Simulation summary

[HSE06] interstitial Ga near the interface of amorphous HfO2 on amorphous In3GaZn2O8, 0.0 Å into the amorphous In3GaZn2O8 from interface 2, bonded to 4 O at charge +3, bonded to 1 Ga + 3 O at charge +1 (remark: one site in one model): net spin magnetic moment in charge state +3 = 0.00 μ_B, shortest interatomic distance from the Ga atom to a bonded neighbour, O, charge state +3 = 1.820 Å, atomic charge of Ga in the intrinsic atomic orbital basis, charge state +3 = 1.01 e
[HSE06-D3(BJ)//r2SCAN+rVV10 with a ωB97M-V cluster correction] OH-terminated amorphous SiO2 (4.1 OH nm⁻²), etch step (*O)SiF3 + HF(g) + iPrOH(g) → *OH + CH3(CH(CH3)(OH))(g) + SiF4(g) (HF breaking the last Si-O back bond, with iPrOH as the proton's relay; once the site has reacted with 2 HF), scission of the 1.60 Å bond at the Si with starting bonds Si-F 1.56, 1.57, 1.57 Å and Si-O 1.60 Å, in-plane cell area 1.45 nm² (remark: r2SCAN+rVV10 missed its lab check on barriers; one patch of a glass that a learned potential made; one site of one small amorphous model; the products lie above the transition state; the saddle covers only part of the step; the surface is metastable, as it has a lower form): ΔE‡ relative to the adsorbed reactants = 0.32 eV, barrier height relative to the separated reactants = -0.95 eV, overall activation energy (maximum energy rise from any state to any later state, desorption included) = 1.11 eV
[r²SCAN] Al substitutionals on Si sites at the (131) TB in C54 TiSi2, coverage of 2.74 solute atoms per nm², with c the longest axis and a the shortest: closest Al-Si approach = 2.53 Å, closest Al-Ti approach = 2.69 Å, Bader charge q_B of the Al impurity = 1.20 e, normal expansion relative to the clean grain boundary = 0.09 Å
[optB88-vdW//rev-vdW-DF2] surface dissociation step N2H4(ad) → 2 NH2(ad) on iridium(100) (remark: the same calculation in rev-vdW-DF2 missed its lab check): activation energy from the adsorbed reactant = 0.22 eV, TS energy vs. gas-phase reactant = -1.69 eV